Computed values

| Crystal | Symmetry | System | Functional | Remark | ZPE-uncorrected E_bind(Ar_i–vacancy) with attraction taken as positive [eV] | Ar–vacancy binding energy (relative to interstitial Ar, positive for attraction, with r2SCAN ZPE correction) [eV] |
|---|---|---|---|---|---|---|
| RuSi | Pm-3m | Ar bound to the Si vacancy, Ar next to 8 Ru and 6 Si | PBEsol on rescaled r2SCAN geometries | not checked against measurements; the small cell strains the interstitial, raising its energy | 6.77 | 6.77 |
| Mo3Al | Pm-3n | Ar trapped at a vacancy of Al, Ar next to 12 Mo | PBEsol on rescaled r2SCAN geometries | not checked against measurements | 6.11 | 6.15 |
| WN | Pm-3m | Ar bound to the W vacancy, Ar next to 3 W and 7 N, host N displaced off the lattice sites | r2SCAN+rVV10 on rescaled r2SCAN geometries | not checked against measurements; the lowest interstitial has a host atom off its site, which may take a high barrier to reach; in the undisturbed crystal it would dissolve less, bind to vacancies much more strongly and perhaps move faster; the small cell strains the interstitial, raising its energy | 5.85 | 5.85 |
| TiSi2 | Fddd | Ar trapped at a vacancy of Si, Ar next to 5 Ti and 9 Si | r2SCAN+rVV10 on rescaled r2SCAN geometries | not checked against measurements; the small cell strains the interstitial, raising its energy | 4.75 | 4.75 |